Computed values

Crystal & Space group & System & Method & Remark & Result \\
\hline
amorphous-phase InGaZnO$_4$ & - & O atom (neighbours Ga at 1.85 Å (which has 4 O), Zn at 2.07 Å (4 O), In at 2.12 Å (4 O), Zn at 2.38 Å (5 O); 2.14 Å from the defect) at an O vacancy (charge +1; the missing O was bonded to 2 In, 1 Ga and 1 Zn; nearest metals In at 2.1 Å, In at 2.2 Å, Ga at 2.4 Å, Zn at 2.5 Å and In at 3.2 Å) & HSE06 on r²SCAN geometries & a learned potential made the glass; this form is never the stable one in HSE06 & s contribution to the local spin moment in the PAW sphere 0.008 electrons; p-orbital spin population in the atom's PAW sphere 0.063 electrons \\
Ru(CH$_3$C(CH$_2$)CC(CH$_2$)CH$_3$) adsorbate on the Ru(10$\bar{1}$1) slab & - & - & rev-vdW-DF2 & - & maximum C-C bond length within the adsorbate 1.52 angstrom \\
In/La co-substituted wurtzite AlN with cation-site fractions of 4.17% In and 4.17% La & - & stress-free, one quasi-random Al44In2La2N48 cell & r²SCAN+rVV10 & this method missed its lab check & thickness-mode electromechanical coupling coefficient kt² 6.3 % \\
RhCl(PF3)2* + SiCl3* → Rh(PF3)2* + SiCl4* on Si-terminated RhSi(011) (MnP-type, b < a < c) & - & - & RPBE//rev-vdW-DF2 & this method puts whole depositions too far uphill & surface reaction energy ΔE, each adsorbate in its own cell 0.50 eV \\
4H-carborundum & - & substitutional Cu on the Si site, 4H polytype, charge -1, spin 1, on the hexagonal site of Si, about C3v symmetry, nucleus: C with 3 Si at 1.84 to 1.85 Å and 1 Cu at 2.02 Å, 2.02 Å from the atom with the most spin, mean of 3 alike & DD-PBE0 on HSE06 geometries & not fully relaxed & isotropic ¹³C hyperfine coupling constant 27.8 MHz; ¹³C anisotropic hyperfine parameter b (A∥ = a + 2b) 14.0 MHz; N↑ − N↓ in the atom's Voronoi cell 0.311 electrons \\
isolated Be⁰–Cl⁰ atom pair & - & lowest electronic state found, spin-unrestricted & scalar-relativistic r²SCAN & - & N↑ − N↓ at 1.3 Å separation 1; N↑ − N↓ at 1.4 Å separation 1; N↑ − N↓ at 1.5 Å separation 1 \\
amorphous In-Ga oxide (In:Ga = 3:1) & - & mean spectrum of 8 random O atoms, defect-free, quenched sample 4, 1 eV broadening, energy scale calibrated to ZnO's measured peak & r²SCAN with half a core hole & not checked against measurements; a learned potential made the glass & O K-edge σ$_{abs}$ at peak 1 of 2 0.92 Mb; O K-edge XANES peak height (absolute cross section, 2nd of 2 peaks) 0.89 Mb \\
vitreous SiO$_2$ & - & reaction Si-O + H2O → Si-OH + H-O of one molecule with one Si-O bond, at one 1.62 Å bond picked as typical, with the attacked Si bonded to 4 O, and the leaving O to 2 Si at an angle of 128° to the bond & PBE0-D3(BJ) on r²SCAN+rVV10 geometries & a learned potential made the glass & calculated Γ-point band gap of the cell before the molecule is introduced 8.25 eV; calculated reactant-state energy gap of the cell at the Gamma point (molecule alongside) 7.68 eV; calculated transition-state band gap at Γ 8.21 eV; calculated Γ–Γ gap of the periodic cell in the product configuration 8.12 eV \\
Er-doped polar orthorhombic HfO$_2$ (Pca2₁) with Er on 6.25% of cation sites and charge-compensating vacancies on 1.56% of O sites & - & (111) film at 0% biaxial strain, one quasi-random Hf30Er2O63 cell, single domain, axis 1 the long one and 3 along the polarization as counted from fluorite & DFT (LDA) & not checked against measurements & elastic stiffness coefficient c44 (Voigt notation) 89 GPa; elastic stiffness coefficient c55 (Voigt notation) 89 GPa; elastic stiffness coefficient c66 (Voigt notation) 128 GPa \\
Si dangling bond with two Si and one O back bonds near the interface of Si(001) with a HfO$_2$/SiO$_2$ stack & - & 0.5 Å into the Si from interface 4, the lower (001) face of Si against SiO2, total charge 0, reaction: Si-H + H2O → Si-OH + H2 & HSE06 + transition-state theory with a kT/h prefactor & one path at one site in one model; the products have a lower arrangement; not checked against measurements & log10(k$_{reverse}$ [s⁻¹]) at 125 °C, incl. ZPE -4.5; log10(k$_{reverse}$ [s⁻¹]) at 400 °C, incl. ZPE 2.9 \\
diamond cubic Si & Fd-3m & Zn on Si's site next to interstitial O, charge -1, spin 1/2, about Cs symmetry, nucleus: Si with 4 Si at 2.36 to 2.37 Å, 3.87 Å from the atom with the most spin, mean of 2 alike & hybrid DFT (HSE06) & the isotropic part lacks core polarization & smallest-magnitude principal value of the ²⁹Si hyperfine tensor -18.0 MHz; middle principal silicon-29 HFC value by magnitude -18.4 MHz; ²⁹Si A-tensor eigenvalue of greatest magnitude -28.1 MHz \\
CH$_3$C(CH$_2$)CH$_3$ on Rh(111) & - & - & r²SCAN+rVV10//rev-vdW-DF2 & the same calculation in rev-vdW-DF2 missed its lab check on binding energies; the slab's lower magnetic state isn't used & harmonic Gibbs free energy of adsorption at 10 Pa and 200 °C -0.38 eV; harmonic Gibbs free energy of adsorption at 10 Pa and 300 °C -0.11 eV; harmonic Gibbs free energy of adsorption at 10 Pa and 400 °C 0.15 eV \\
tetragonal ZrO$_2$ in P42/nmc with Ge at 3.12% of the cation sites and uncompensated O vacancies at 3.12% of the O sites & - & stress-free, one quasi-random Zr31GeO62 cell & HSE06 on r²SCAN+rVV10 geometries & not checked against measurements & E$_{HOMO}$ − E$_{HOMO}$(polar Pca2_1 phase), anion-aligned 0.94 eV; CBM relative to the polar Pca21 phase's CBM, anion-aligned 0.41 eV \\
bare, unpassivated NiSi(010) (space group No. 62, Pnma setting, b shortest) & - & F atom (bonded to W; F-W 1.87 Å) of intact adsorbed WF6, coverage 0.89 per nm² & RPBE ΔSCF on r²SCAN+rVV10 geometries & its lab check passed, but had no case like this; the thin slab distorts; the surface is metastable, as it has a lower form; partly dissociated, with a bond stretched by over 18%; at best metastable, as a reacted form is lower & Fermi-referenced F 1s XPS binding energy calibrated to a single measured peak 684.21 eV \\
tetragonal P42/nmc Hf$_{0.5}$Zr$_{0.5}$O$_2$ with B substituting 6.25% of the cation sites and charge-compensating vacancies on 1.56% of the O sites & - & stress-free, one quasi-random Hf15Zr15B2O63 cell & hybrid DFT (HSE06) & not checked against measurements; the tetragonal cell is distorted, and is tetragonal only on average & calculated band gap (counting any defect levels) 5.59 eV \\
CH$_3$N(CH)CH* fragmentation step giving CH$_3$NCH* + CH* on an Mo(110) slab & - & - & harmonic transition-state theory on RPBE//rev-vdW-DF2 & - & log10 of the rate constant of the forward reaction in s⁻¹ at 200 °C 6.2; log10 of the rate constant of the forward reaction in s⁻¹ at 300 °C 7.5; log10 of the rate constant of the forward reaction in s⁻¹ at 400 °C 8.5; log10(k$_{rev}$/s⁻¹) at 300 °C, per site at unit coverages -7.5 \\
the gas-phase dissociative ionization e⁻ + IrF4 → IrF3 + F⁺ + 2 e⁻ & - & - & ωB97M-V//ωB97X-D3(BJ) & not checked against measurements & 0 K thermochemical threshold energy 21.19 eV \\
rearranged configuration of F- and NH-bearing amorphous Si$_3$N$_4$ & - & one impact of a neutral 25 eV Ar atom, incident along the normal, aimed at a point 0.1 Å from the highest Si atom, on a line that passes 0.69 Å from F 0.6 Å above the top and 0.10 Å from Si 0.8 Å below the top, slab at 0 K, at the moment of the greatest force on the projectile & r²SCAN molecular dynamics & one trajectory, not a mean; a learned potential made the glass & force on the bombarding species 25.8 eV/Å; projectile–F nearest-neighbor distance 1.61 angstrom; depth z of the projectile (z = 0 at the topmost host atom, z > 0 below) -1.84 angstrom; E$_{kin}$ of the projectile 13.94 eV \\
ferroelectric orthorhombic hafnium(IV) oxide & - & substitutional Si on the Hf site next to an O vacancy, in its lowest form at each charge & hybrid DFT (HSE06) & the supercell may bias an open shell's anisotropy; not checked against measurements & dE_f/dε_∥ ((001) biaxial strain, tension positive, charge state +1, E$_F$ = E$_{VBM}$) 90 meV/%; linear coefficient of E$_f$(ε) for uniaxial stress in the [100] direction, ε > 0 in tension, charge state +1, ε$_F$ at the VBM -37 meV/% \\
gaseous benzotriazole & - & - & binary-encounter-Bethe (BEB) theory on Hartree-Fock orbitals with an ωB97M-V threshold & - & peak total electron-impact ionisation cross-section 16.2 Å² \\
the gas-phase ion-pair formation e⁻ + HNsBu2 → CH3CH2CH(CH3)NHC(CH3)CH2CH3⁺ + H⁻ + e⁻ & - & parent molecule: di-sec-butylamine & PBE0-D3(BJ)//ωB97X-D3(BJ) & not checked against measurements & 0 K thermochemical threshold energy 7.71 eV \\
tetragonal titanium trialuminide (Al$_3$Ti) & I4/mmm, no. 139 & interstitial Ti, D022 structure & PBEsol + transition-state theory with r²SCAN vibrations & the same calculation in r2SCAN missed its lab check on diffusion in compounds; its lowest form is Ti on Al's site plus Al interstitial & log10 of the defect diffusivity in the basal plane in cm²/s at 300 °C -17.0 \\
the reaction CH3NH* → CH2NH* + H* on Si-terminated NiSi2(111) & - & - & optB88-vdW//rev-vdW-DF2 & the same calculation in rev-vdW-DF2 missed its lab check & activation energy from the adsorbed reactant 1.06 eV \\
AlN:Nd (8.33 cat%), layered hexagonal structure with the layers fixed flat & - & stress-free, one quasi-random Al44Nd4N48 cell & DFT (r2SCAN) & not checked against measurements & lattice parameter a 3.362 angstrom; c-axis lattice constant 4.317 angstrom \\